ordered Cd$_{0.25}$Zn$_{0.75}$S$_{0.5}$Se$_{0.5}$ (P3m1, #156), +1.2% strain applied along the [1$\bar{1}$00] axis
functional: Stillinger-Weber (force field)
cell volume per atom: 22.5 A^3/atom

ordered Hf$_{0.6}$Zr$_{0.4}$N (I4/mmm, #139), +6.75% shear deformation between [100] and [001]
functional: PBEsol
average nearest-neighbor distance: 2.241 Å
shortest Hf–neighbor distance in the first coordination shell: 2.229 Å
maximum distance from Hf to its first-shell neighbors: 2.258 Å

ordered Hf$_{0.5}$Ti$_{0.5}$Se$_2$ (P$\bar{4}$m2, #115)
functional: MACE-MPA-0 (machine-learned potential)
formation enthalpy: -0.86 eV per atom

TiSiC$_2$ (P6$_3$mc, #186), -3% biaxial strain parallel to (0001), zero out-of-plane strain
functional: PET-MAD-S 1.6 (machine-learned potential)
E$_{strain}$: 31.07 meV per atom
average in-plane normal stress (+ tensile, − compressive): -14.74 GPa

AlTlNi$_6$N$_2$ (P4/mmm, #123), +2.25% isotropic strain within the (001) plane
functional: PBEsol
cell volume per atom: 11.1 A^3/atom

Ag4Cl3Br (P4/mmm)
functional: PBEsol
a: 3.375 Å
c-axis lattice parameter: 13.46 Å
mass density: 6.693 g/cm³
average nearest-neighbor distance: 2.909 Å

NaCs$_2$I$_3$ (P$\bar{3}$m1, #164)
functional: PET-MAD-S 1.6 (machine-learned potential)
lowest zone-center optical phonon frequency (negative if imaginary): 34.97 1/cm

KCaCO3F (P-6m2), -1.2% biaxial strain in the (0001) plane
functional: PBE+D3
calculated VBM–CBM gap: 4.52 eV

ScMnCo (Imma), +2.25% shear strain between [010] and [001]
functional: PET-OMat-S (machine-learned potential)
remark: not the ground state
E$_{strain}$: 1.465 meV per atom
τ: 1.504 GPa

Sr2NbSnO6 (P4/mmm)
functional: PBE
remark: doubtful
DOS near E$_F$ (about ±0.2 eV): 0.278 states/eV per atom

ordered Ba$_{0.5}$Sr$_{0.5}$HfO$_3$ (Fm$\bar{3}$m, #225), +1% biaxial strain parallel to (111), zero out-of-plane strain
functional: HSE06@PBE
calculated smallest valence-to-conduction band gap at the same k-point: 5.279 eV

zinc silicon nitride (ZnSiN$_2$) (P3m1, #156)
functional: PET-OMat-S (machine-learned potential)
remark: without LO-TO splitting
ω$_{max}$(Γ): 977 1/cm

Cu$_3$Zn$_2$Ca (Cmmm, #65), -3% strain applied along the [100] axis
functional: PW91
E$_{strain}$: 4.824 meV per atom
uniaxial normal stress (compression negative): -3.289 GPa

PbHfO3 (P4mm)
functional: rev-vdW-DF2
lowest zone-center optical phonon frequency (negative if imaginary): -50.07 1/cm

Ni$_5$Fe$_2$ (C2/m, #12), +1.5% isotropic strain within the (001) plane
functional: PBEsol
cell volume per atom: 10.8 A^3/atom

Mn$_3$NiLi$_2$O$_8$ (R3m, #160)
functional: MACE-MPA-0 (machine-learned potential)
cell volume per atom: 10.3 A^3/atom